Computed values

Compound; Symmetry; System; Functional; Remark; Energy relative to the R3 order with 46% unlike pairs [meV/atom]
Mg2AlNbO6; R3; R3 order with 54% unlike pairs; AM05; doubtful: it includes the strain energy of another functional's geometry; 12.53